DFT results

With HSE, we obtain for fluorite-type Sn2Pt (+2.4% equibiaxial strain in (110), other strain components zero) (remark: without LO-TO splitting) a highest phonon wavenumber at q = 0 (without LO–TO splitting) of 135 1/cm.

Calculations on Ru2TaV3 in P4/mmm, no. 123 with HSE yield a calculated VBM–CBM gap of 0.0 eV.

With v2-sregTM, we obtain for Fe5Ru in Cmmm a density of electronic states g(E) within roughly 0.2 eV on either side of the Fermi level of 0.903 states/eV per atom, an electron spin polarization in an energy window around EF of 38.99 % and a largest atomic spin magnetic moment of 2.536 μ_B.

Calculations on SnW in I4/mmm, no. 139 with GGA-PBEsol yield a volumetric mass density of 12.40 g/cm³, an average distance from each atom to its closest neighbor of 2.779 angstrom, a lattice parameter a of 3.198 angstrom, a unit-cell parameter c of 15.84 angstrom and a W-site bond length averaged over the 13 nearest neighbours of 2.941 angstrom.

Calculations on Nb3C in Immm, no. 71 with SCAN+rVV10 (remark: doubtful: it includes the strain energy of another functional's geometry) yield a formation energy per atom of -0.3 eV atom⁻¹.

With r²SCAN, we obtain for Zn3Zr2Ti in P4/mmm, no. 123 an atomic volume of 17 Å³ per atom.

With GGA-PBEsol, we obtain for Na3AgF3Br in Pm-3m a B0 of 38 GPa.

When unstrained Mg2Si (antifluorite, Fm-3m) is measured, the smallest direct gap is 2.27 eV (E0 transition at k = 0, tentative assignment, electroreflectance). Calculations on Mg2Si (magnesium silicide) in Fm-3m, no. 225 ((111) in-plane biaxial strain of -2%) with r²SCAN yield a calculated lowest direct band-gap energy E_dir of 2.362 eV.